Computed values

B on Si's site next to N on O's site in α-quartz SiO2 (P3221) (charge +1, spin 1/2, about C1 symmetry, nucleus: Si with 3 O at 1.59 to 1.60 Å and 1 N at 1.89 Å, 1.89 Å from the atom with the most spin) was studied in r2SCAN on HSE06 geometries, where its atomic spin population (Voronoi partitioning) equals -0.001 electrons.

Within r2SCAN, Hf<sub>0.5</sub>Zr<sub>0.5</sub>O<sub>2</sub> (Pca2₁) doped with Sn at 12.5% of the cation sublattice (stress-free, one quasi-random Hf14Zr14Sn4O64 cell, single domain, axis 1 the long one and 3 along the polarization as counted from fluorite) (remark: not checked against measurements) is found to have a 33 component of the piezoelectric strain tensor d of -4.2 pm/V, a 31 component of the piezoelectric strain tensor d of -13.6 pm/V, a 32 component of the piezoelectric strain tensor d of -1.3 pm/V, a 15 component of the piezoelectric strain tensor d of -7.6 pm/V, a 24 component of the piezoelectric strain tensor d of 4.9 pm/V and an effective piezoelectric coefficient d33,f of a clamped film along c of -6.29 pm/V.

Within B2GP-PLYP-D3(BJ)//ωB97X-D3(BJ), the gas-phase dissociative electron attachment e⁻ + MoCp2F2 → MoCpF2 + Cp⁻ (remark: not checked against measurements; a ground state's spin is unsure) is found to have a thermochemical threshold E<sub>th</sub>(0 K) of 1.08 eV.

gaseous Hf(OMe)4(CO)⁺ (doublet, cation of: carbonyltetramethoxohafnium) was studied in ωB97X-D3(BJ), where its ZPE equals 4.673 eV.

Within PBE0-D3(BJ)//ωB97X-D3(BJ), the reaction NiCl(NH<sub>2</sub>)(g) → Ni(NH<sub>2</sub>)(g) + Cl(g) (remark: not checked against measurements) is found to have an energy required to break the bond at T = 0 K of 4.28 eV.

Within r2SCAN, the Li<sub>Zn</sub>–Al<sub>Zn</sub> pair in wurtzite zinc(II) oxide (charge 0, atom: O with 1 Al at 1.76 Å, 2 Zn at 1.99 Å and 1 Li at 2.10 Å, 1.8 Å from the defect) is found to have a ground-state partial charge on oxygen from Bader analysis of -1.47 e and a Bader charge difference Δq of O (defective minus pristine crystal) of -0.20 e.

S-phase Al<sub>2</sub>CuMg (r2SCAN structure, axes a < c < b) was studied in PBEsol, where its Sharvin conductance per unit area through the (001) plane equals 0.674 ×10¹⁵ S/m², its Sharvin conductance per unit area through the (100) plane equals 0.627 ×10¹⁵ S/m², its Sharvin conductance per unit area through the (010) plane equals 0.497 ×10¹⁵ S/m², its Sharvin conductance per unit area through the (110) plane equals 0.625 ×10¹⁵ S/m², its Sharvin conductance per unit area through the (101) plane equals 0.676 ×10¹⁵ S/m² and its Sharvin conductance per unit area through the (011) plane equals 0.647 ×10¹⁵ S/m².

Within r2SCAN on r2SCAN+rVV10 geometries, the reaction Si-O + H2O → Si-OH + H-O of one molecule with one Si-O bond in Si<sub>32</sub>C<sub>16</sub>O<sub>48</sub>H<sub>32</sub> supercell representing OSG (SiCOH) with one CH<sub>2</sub> bridge per three oxygen bridges (at one 1.63 Å bond picked as typical, with the attacked Si bonded to 4 O, and the leaving O to 2 Si at an angle of 144° to the bond) (remark: the same calculation in r2SCAN+rVV10 missed its lab check on reaction energies; the glass is a bond-switching model) is found to have an energy of the product minus that of the free molecule plus the empty glass of 0.77 eV.

La3In4Ge (I4/mcm) (r2SCAN structure) was studied in r2SCAN, where its Sharvin conductance per unit area through the (001) plane equals 0.253 ×10¹⁵ S/m², its Sharvin conductance per unit area through the (100) plane equals 0.248 ×10¹⁵ S/m², its Sharvin conductance per unit area through the (110) plane equals 0.246 ×10¹⁵ S/m², its Sharvin conductance per unit area through the (101) plane equals 0.253 ×10¹⁵ S/m² and its Sharvin conductance per unit area through the (111) plane equals 0.246 ×10¹⁵ S/m².

Heusler CuAuZn<sub>2</sub> (r2SCAN structure) was studied in r2SCAN + spin-orbit coupling + Boltzmann transport with a constant mean free path (remark: the same calculation in r2SCAN missed its lab check; the lattice has imaginary phonons at 295 K in one or more functionals), where its Hall carrier concentration n<sub>H</sub> at 295 K (from the magnitude of the mean R<sub>H</sub>) equals 12.5 ×10²² cm⁻³ and its ratio of Hall mobility to mean free path (in nm) at 295 K equals 0.607 cm2/V·s.

the aqueous oxidation of the Si-Si bond of SiH2(OH)-SiH2PH2 (a cluster model of phosphorus-doped silicon) by peracetic acid (3 further explicit waters, etchant at 1 mol/L, multistep oxidation) was studied in r2SCAN-D4/SMD//B3LYP-D4 (remark: this method missed its lab check), where its G(reactant complex) − G(separated reactants) at 25 °C equals 14.3 kJ mol⁻¹, its Gibbs free energy change for forming the intermediate adduct from the separated reactants at 25 °C equals 54.6 kJ mol⁻¹, its Gibbs free energy change from the free reactants to the second transition state (Si–O bond forms as the Si–Si and O–O bonds break) at 25 °C equals 44.6 kJ mol⁻¹ and its Gibbs free energy of the product complex relative to the separated reactants at 25 °C equals -510.0 kJ mol⁻¹.

Within r2SCAN, the vacancy on the N sublattice near the core of the pure-screw threading dislocation with b = [0001] in gallium(III) nitride (GaN) (#186) (Burgers vector [0001], line along [0001], lowest core structure found, one defect per 10.4 Å of line) is found to have a distance from the dislocation core center to the most stable site, q = +1 of 0.5 Å and an excess Voronoi volume of its most stable site in the clean dislocation core, for charge state +1 of -3.9 %.